First-principles data

Crystal	Space group	System	Functional	Remark	Result	expt.
W3Se3S2Te	Cm, no. 8	-	r²SCAN+D3(BJ)	-	hole mass (harmonic mean over directions) 0.802 m_e; median energy of the optical transitions 4.215 eV	-
ZnTlN3O6	R3	-	r²SCAN	doubtful	hole mass (harmonic mean over directions) 1.549 m_e	-
MgIn2SiN4	I-42m	-	LAK	-	hole mass (harmonic mean over directions) 1.110 m_e	-
Sr3NiO4	Pm-3m, no. 221	-	AM05+U	not the ground state	hole mass (harmonic mean over directions) 0.893 m_e; shear modulus (Hill average) 61.58 GPa; Young's modulus (Hill average) 153.0 GPa; elastic constant C11 198.0 GPa; elastic constant C12 49.48 GPa; elastic constant C44 54.31 GPa	-
C4H10Se	P1, no. 1	-	rVV10	-	hole mass (harmonic mean over directions) 4.905 m_e	-
Ga5Al3As8	R3m, no. 160	under uniaxial strain of -0.5% in the [11-20] direction	r²SCAN	-	hole mass (harmonic mean over directions) 0.199 m_e; energy relative to the unstrained cell 0.239 meV/atom; uniaxial stress, positive in tension -0.617 GPa	-
Pb2ZrSnO6	Pmm2	+2% biaxial strain in the (001) plane, other dimensions held	GGA-PBEsol	doubtful	hole mass (harmonic mean over directions) 1.747 m_e	-
K4HgP2	R-3m, no. 166	under biaxial strain of +1% in the (11-20) plane, other dimensions fixed	DFT-LDA	doubtful	hole mass (harmonic mean over directions) 2.186 m_e	-
C12H8AuN5O3	C2, no. 5	ε_biax = -1.5% in the (001) plane	r²SCAN+D3(BJ)	-	hole mass (harmonic mean over directions) 2.121 m_e; energy relative to the unstrained cell 0.725 meV/atom; mean in-plane stress, positive in tension -0.500 GPa	-
Ba3CaS4	P4/mmm, no. 123	-	GGA-PBEsol	doubtful	hole mass (harmonic mean over directions) 0.553 m_e	-
β-SnS	Cmcm	-1% biaxial strain in the (010) plane	r²SCAN	doubtful: the gap is so narrow that the bands may be inverted	hole mass (harmonic mean over directions) 0.125 m_e	unstrained SnS (orthorhombic, Pnma): hole mass = 0.95 m_e (density-of-states)
GaAl4PAs4	R3m	on the lattice of InAl4PAs4	GGA-PBEsol	-	hole mass (harmonic mean over directions) 0.193 m_e	-
SbIn3S4Te2	Cm	-	r²SCAN	doubtful	hole mass (harmonic mean over directions) 1.078 m_e	-
Cs4Au2AsP	Amm2, no. 38	under uniaxial strain of -0.8% in the [100] direction	TASK	-	hole mass (harmonic mean over directions) 1.146 m_e	-
hexagonal close-packed argon	-	under 4 GPa pressure	DFT-LDA	-	hole mass (harmonic mean over directions) 1.448 m_e	-
Ca2BiInS5	Cmc21	at 2 GPa	N12	-	hole mass (harmonic mean over directions) 0.655 m_e	-
GeSi4	Imm2, no. 44	-	GGA-PBEsol	-	hole mass (harmonic mean over directions) 0.194 m_e	-
CO2	R-3c	-	r²SCAN+D3(BJ)	doubtful	hole mass (harmonic mean over directions) 4.600 m_e	-
Sr4ZnCdSi4O2S12	P-4	+2% uniaxial strain along [100]	r²SCAN	doubtful	hole mass (harmonic mean over directions) 1.411 m_e	-
Ga2AlP3	Cm, no. 8	ε_biax = -1% in the (010) plane	mBJ	-	hole mass (harmonic mean over directions) 0.410 m_e	-
Sr2AuBiO6	C2/m, no. 12	-	SCAN	-	hole mass (harmonic mean over directions) 2.859 m_e	-
LiIn3P2Te2	P-4m2	-	GGA-PBEsol	-	hole mass (harmonic mean over directions) 0.230 m_e; shear modulus (Hill average) 15.78 GPa; Young's modulus (Hill average) 42.04 GPa; elastic constant C11 81.49 GPa; elastic constant C12 18.15 GPa	-
zinc selenide	R3m, no. 160	-	SOGGA11	-	hole mass (harmonic mean over directions) 0.310 m_e	ZnSe (zincblende, F-43m): hole mass = 0.6 m_e (300 K)
SrCaS4	C2/m, no. 12	-	PBEsol+D3(BJ)	-	hole mass (harmonic mean over directions) 0.532 m_e	-
H2Ca2O3	P-3m1, no. 164	under uniaxial strain of -1.6% in the [11-20] direction	HLE17	doubtful	hole mass (harmonic mean over directions) 2.007 m_e	-
hexagonal LiO	P63/mmc	-0.75% uniaxial strain along [1-100]	GLLB-SC	doubtful	hole mass (harmonic mean over directions) 3.155 m_e	-
gallium niobate	C2/m, no. 12	-	GGA-PBEsol	doubtful	hole mass (harmonic mean over directions) 2.386 m_e	-
Zr3TiO8	P-43m	-1.2% biaxial strain in the (001) plane	GGA-PBEsol	doubtful	hole mass (harmonic mean over directions) 2.370 m_e	-
Al4AsSb3	Pc, no. 7	-	GGA-PBEsol	-	hole mass (harmonic mean over directions) 0.192 m_e; energy relative to the I-42m order 3.893 meV/atom	-
mercury tungstate	I41/a, no. 88	-	GGA-PBEsol	-	hole mass (harmonic mean over directions) 2.069 m_e	-
GeBi2Te4	R-3m, no. 166	under uniaxial strain of -3.6% in the [11-20] direction	DFT-LDA	doubtful: the gap is so narrow that the bands may be inverted	hole mass (harmonic mean over directions) 0.055 m_e	-
SbGa3Se4Te2	Cm, no. 8	+1.6% axial strain along [100] at fixed cross-section	r²SCAN	doubtful	hole mass (harmonic mean over directions) 0.862 m_e	-